DFT results

According to DFT-PBE, B2NP in R3m (remark: without LO-TO splitting) has a highest optical phonon frequency at Γ of 971 cm⁻¹.